First-principles data

According to N12, the (100) surface of Hf2ZrN (Cmmm) (7.2 Å film) has a work function Φ of 3.66 eV.
At the HISS level, an AgSr2(001) slab (Pnma, No. 62) (11.1 Å thick) shows a work function Φ of 2.56 eV.
According to HSE06, a CuAg9(101) slab (P4/mmm, No. 123) (11.3 Å thick) has a work function Φ of 4.04 eV.
According to MS-B86bl, a Zn3Zr(0001) slab (P63/mmc, No. 194) (10.8 Å thick) has a work function Φ of 3.70 eV.